First-principles data

compound; system; functional; remark; result
SiO2(101) (α-cristobalite, 4.9 single silanols/nm²); "reaction O-Ta(NMe2)4* → O-Ta(NMe2)2(NMeCH2)* + HNMe2 (hydrogen transfer between ligands; following O-H* + Ta(NMe2)5 → O-Ta(NMe2)4* + HNMe2; the grafted Ta is bonded to one O of the surface), 1.63 nm² cell"; HSE06-D3(BJ)//r2SCAN+rVV10 with a ωB97M-V cluster correction; "not checked against measurements; a lower path may exist"; "activation barrier 1.64 eV; reverse barrier (from the adsorbed products) 0.96 eV"
hydroxylated m-HfO2 (-111) bearing 2.3 on-top OH/nm² and 2.3 bridge-bonded OH/nm²; one impact of a neutral 25 eV Ar atom, incident along the normal, on a line that passes 0.89 Å from O 1.8 Å below the top and 1.97 Å from O 1.3 Å below the top, slab at 0 K, at the moment of the greatest force on the projectile; PBEsol on r2SCAN geometries; "not checked against measurements; one trajectory, not a mean"; potential energy (relative to the slab at rest and the projectile far away) 12.38 eV
(0001) surface of β-Si3N4 bearing 6.0 NH2 and 6.0 NH per square nanometer; "band of the wag of NH2 bonded to Hf (mixed with the bend of NH bonded to Hf and Si; one mode per cell) at the reacting site after the step N-H* + N-Hf(NH2)3* → (N)2Hf(NH2)2* + NH3 (earlier: HfCl4 binds at N-H and loses Cl as HCl, then NH3 replaces the grafted group's Cl with NH2, releasing HCl (three times)), 1.5 nm² cell"; r2SCAN+rVV10; "not checked against measurements; the product may have lower forms; less sure, as it couples to atoms that were held"; infrared intensity (per cell, field normal to the surface) 1.9 km/mol
heavily doped Ge (Fd-3m) with Be substituting for 1.56% of the host atoms (6.8×10²⁰ cm⁻³); periodic array of neutral dopants, at the undoped r2SCAN lattice, no spin-orbit coupling, conduction band edge taken at L; HSE06 on r2SCAN geometries; this method missed its lab check; "rise of the absorption edge (undoped host with as many holes in rigid bands) 0.883 eV; optical effective mass (undoped host with as many holes in rigid bands) 0.318 m_e; unscreened plasma energy (undoped host with as many holes in rigid bands) 2.44 eV"